DFT results

1. Ti2InN MAX phase: r2SCAN meta-GGA minimum over directions of the phonon-limited resistivity ρ at 300 K (r2SCAN, with SOC correction if any) 32.80 uOhm cm
2. BaAu2SnS4 (space group I222): r²SCAN+rVV10 calculated band gap 0.99 eV